{"formula": "RuGe3O8", "sg": "No. 71", "xc": "DFT-LDA", "largest local spin magnetic moment μ_spin [μB]": 1.004}
{"formula": "Cr4AgZnO8", "sg": "F-43m", "xc": "r2SCAN+rVV10", "remark": "doubtful: the result may have an error that comes from the set-up or the analysis", "largest local spin magnetic moment μ_spin [μB]": 2.457}
{"formula": "SrVF6", "sg": "No. 166", "xc": "HSE", "largest local spin magnetic moment μ_spin [μB]": 0.955}
{"formula": "C14H24N2NiO15P4", "sg": "No. 15", "xc": "DFT-LDA", "largest local spin magnetic moment μ_spin [μB]": 1.522}